Calculated properties

reaction AsF5(g) → AsF4(g) + F(g) by B2GP-PLYP-D3(BJ)//ωB97X-D3(BJ) (remark: not checked against measurements) => dissociation energy at 0 K 4.28 eV
gas-phase dissociation SiPh(OMe)2 → Si(OMe)2 + Ph by B2GP-PLYP-D3(BJ)//ωB97X-D3(BJ) (remark: not checked against measurements) => dissociation energy at 0 K 2.20 eV